Cr5Se8 (space group No. 164) was studied in r2SCAN, where its Cr-3d N(EF) per eV per Cr atom equals 0.19 and its Se-4p N(EF) per eV per Se atom equals 0.33.
Within r2SCAN, La3Mg3PtIn2 (space group P-62m) is found to have a La-5d N(EF) per eV per La atom of 1.56, a La-4f N(EF) per eV per La atom of 0.089, a Pt-5d N(EF) per eV per Pt atom of 0.14, an In-5s N(EF) per eV per In atom of 0.020 and an In-5p N(EF) per eV per In atom of 1.01.